{"formula": "RbMgPO4·6H2O", "sg": "Pmn21", "xc": "r²SCAN+rVV10", "ρ [g/cm3]": 2.25, "formation energy with respect to competing phases [meV/atom]": -13, "cohesive energy [eV atom⁻¹]": 4.07}
{"formula": "LiNiInSn", "sg": "F-43m", "xc": "r²SCAN", "ρ [g/cm3]": 7.50, "cohesive energy [eV atom⁻¹]": 3.16, "density of states at the Fermi level [per eV per atom]": 0.29}